PBEsol run on hexagonal C2 Hf3 Si1 (P63/mmc) finished: single-crystal elastic constant C33 = 347.0 GPa, single-crystal elastic constant C44 = 158.9 GPa, VRH Poisson's ratio = 0.205
PBEsol run on tetragonal Hf2 Mn1 Rh1 (P4/mmm) finished: single-crystal elastic constant C33 = 335.1 GPa, single-crystal elastic constant C44 = 66.36 GPa, VRH Poisson's ratio = 0.316, longitudinal sound velocity vl (polycrystalline) = 4.720 km/s, isotropic aggregate VS = 2.450 km/s, Debye temperature (elastic) = 324.7 K
PBEsol run on tetragonal Cu8 Sb1 (I4/mmm) finished: single-crystal elastic constant C33 = 186.4 GPa, single-crystal elastic constant C44 = 64.60 GPa, VRH Poisson's ratio = 0.370, longitudinal sound velocity vl (polycrystalline) = 4.679 km/s, isotropic aggregate VS = 2.127 km/s, Debye temperature (elastic) = 307.5 K
PBEsol run on Y3AuAl3Ge2 (P-62m) finished: single-crystal elastic constant C33 = 175.1 GPa, single-crystal elastic constant C44 = 73.88 GPa, VRH Poisson's ratio = 0.280, longitudinal sound velocity vl (polycrystalline) = 4.880 km/s, isotropic aggregate VS = 2.699 km/s, Debye temperature (elastic) = 330.9 K
PBEsol run on Zr6AlAs2 (P-62m) finished: single-crystal elastic constant C33 = 177.9 GPa, single-crystal elastic constant C44 = 78.14 GPa, VRH Poisson's ratio = 0.276, longitudinal sound velocity vl (polycrystalline) = 5.652 km/s, isotropic aggregate VS = 3.144 km/s, Debye temperature (elastic) = 385.6 K
PBEsol run on Pd3Ge4 (R-3m) finished: single-crystal elastic constant C33 = 227.9 GPa, single-crystal elastic constant C44 = 39.76 GPa, VRH Poisson's ratio = 0.391, longitudinal sound velocity vl (polycrystalline) = 4.428 km/s, isotropic aggregate VS = 1.874 km/s, Debye temperature (elastic) = 244.7 K
PBEsol run on tetragonal Al5 Co2 Ni2 Pt1 (P4/mmm) finished: single-crystal elastic constant C33 = 219.5 GPa, single-crystal elastic constant C44 = 122.9 GPa, VRH Poisson's ratio = 0.303, longitudinal sound velocity vl (polycrystalline) = 6.215 km/s, isotropic aggregate VS = 3.302 km/s, Debye temperature (elastic) = 479.1 K
PBEsol run on tetragonal Mg1 P1 Sn1 (P4/nmm) finished: single-crystal elastic constant C33 = 70.42 GPa, single-crystal elastic constant C44 = 16.32 GPa, VRH Poisson's ratio = 0.305, longitudinal sound velocity vl (polycrystalline) = 4.165 km/s, isotropic aggregate VS = 2.205 km/s, Debye temperature (elastic) = 247.8 K
HSE06 run on tetragonal Ba1 Cu1 S2 (P4/mmm) finished: single-crystal elastic constant C33 = 85.02 GPa, single-crystal elastic constant C44 = 28.03 GPa, VRH Poisson's ratio = 0.295, longitudinal sound velocity vl (polycrystalline) = 4.455 km/s, isotropic aggregate VS = 2.401 km/s, Debye temperature (elastic) = 275.8 K
PBEsol run on V2Pd3 (I4/mmm) finished: single-crystal elastic constant C33 = 323.8 GPa, single-crystal elastic constant C44 = 119.3 GPa, VRH Poisson's ratio = 0.310, longitudinal sound velocity vl (polycrystalline) = 5.798 km/s, isotropic aggregate VS = 3.045 km/s, Debye temperature (elastic) = 422.8 K
PBEsol run on tetragonal Ge2 La1 Mg1 Rh1 (I-4m2) finished: single-crystal elastic constant C33 = 177.4 GPa, single-crystal elastic constant C44 = 68.54 GPa, VRH Poisson's ratio = 0.269, longitudinal sound velocity vl (polycrystalline) = 5.002 km/s, isotropic aggregate VS = 2.812 km/s, Debye temperature (elastic) = 347.3 K
PBEsol run on tetragonal Ir4 Ni1 Rh5 (P4/mmm) finished: single-crystal elastic constant C33 = 472.6 GPa, single-crystal elastic constant C44 = 229.6 GPa, maximum local spin moment = 0.000 μ_B, VRH Poisson's ratio = 0.255, longitudinal sound velocity vl (polycrystalline) = 5.876 km/s, isotropic aggregate VS = 3.369 km/s
PBEsol run on tetragonal ordered CaSnAs0.5P0.5 (P4mm) finished: single-crystal elastic constant C33 = 103.4 GPa, single-crystal elastic constant C44 = 21.65 GPa, VRH Poisson's ratio = 0.259, longitudinal sound velocity vl (polycrystalline) = 4.327 km/s, isotropic aggregate VS = 2.469 km/s, Debye temperature (elastic) = 277.1 K
r2SCAN run on CdBe2HgTe4 (I-42m) finished: single-crystal elastic constant C33 = 75.54 GPa, single-crystal elastic constant C44 = 29.03 GPa, mixing enthalpy with respect to I-42m CdHg3Te4 and I-42m CdBe3Te4 = 30.62 meV per atom, VRH Poisson's ratio = 0.298, longitudinal sound velocity vl (polycrystalline) = 3.605 km/s, isotropic aggregate VS = 1.933 km/s
PBEsol run on tetragonal Ga1 Ge1 La1 Pd2 (P4/nmm) finished: single-crystal elastic constant C33 = 151.7 GPa, single-crystal elastic constant C44 = 44.56 GPa, VRH Poisson's ratio = 0.388, longitudinal sound velocity vl (polycrystalline) = 4.250 km/s, isotropic aggregate VS = 1.820 km/s, Debye temperature (elastic) = 229.6 K
PBEsol run on tetragonal Ag2 Al2 La1 (I4/mmm) finished: single-crystal elastic constant C33 = 113.8 GPa, single-crystal elastic constant C44 = 36.57 GPa, VRH Poisson's ratio = 0.337, longitudinal sound velocity vl (polycrystalline) = 4.399 km/s, isotropic aggregate VS = 2.182 km/s, Debye temperature (elastic) = 264.7 K
PBEsol run on hexagonal C2 S1 Si1 Ti4 (P-6m2) finished: single-crystal elastic constant C33 = 358.4 GPa, single-crystal elastic constant C44 = 166.2 GPa, VRH Poisson's ratio = 0.200, longitudinal sound velocity vl (polycrystalline) = 8.930 km/s, isotropic aggregate VS = 5.469 km/s, Debye temperature (elastic) = 777.4 K
PBEsol run on hexagonal Ga1 Pd2 Sr1 (P63/mmc) finished: single-crystal elastic constant C33 = 71.91 GPa, single-crystal elastic constant C44 = 20.48 GPa, VRH Poisson's ratio = 0.303, longitudinal sound velocity vl (polycrystalline) = 3.671 km/s, isotropic aggregate VS = 1.952 km/s, Debye temperature (elastic) = 234.7 K
PBEsol run on Hf4Ni3P8 (P-4m2) finished: single-crystal elastic constant C33 = 245.1 GPa, single-crystal elastic constant C44 = 95.74 GPa, VRH Poisson's ratio = 0.284
PBEsol run on trigonal N1 Ti2 (P-31m) finished: single-crystal elastic constant C33 = 374.8 GPa, single-crystal elastic constant C44 = 85.65 GPa, VRH Poisson's ratio = 0.289, longitudinal sound velocity vl (polycrystalline) = 8.356 km/s, isotropic aggregate VS = 4.553 km/s, Debye temperature (elastic) = 662.0 K
PBEsol run on Ca4In3 (R-3) finished: single-crystal elastic constant C33 = 76.31 GPa, single-crystal elastic constant C44 = 19.34 GPa, VRH Poisson's ratio = 0.251, longitudinal sound velocity vl (polycrystalline) = 3.877 km/s, isotropic aggregate VS = 2.236 km/s, Debye temperature (elastic) = 241.9 K
PBEsol run on hexagonal In1 Mg2 N1 (P63/mmc) finished: single-crystal elastic constant C33 = 101.8 GPa, single-crystal elastic constant C44 = 4.71 GPa, VRH Poisson's ratio = 0.332
PBEsol run on trigonal Au3 Bi5 Sb1 (P31m) finished: single-crystal elastic constant C33 = 83.85 GPa, single-crystal elastic constant C44 = 19.56 GPa, VRH Poisson's ratio = 0.407, longitudinal sound velocity vl (polycrystalline) = 2.522 km/s, isotropic aggregate VS = 0.997 km/s, Debye temperature (elastic) = 113.5 K
PBEsol run on tetragonal Ga3 Rh1 Sc4 (P4/mmm) finished: single-crystal elastic constant C33 = 117.3 GPa, single-crystal elastic constant C44 = 67.95 GPa, VRH Poisson's ratio = 0.322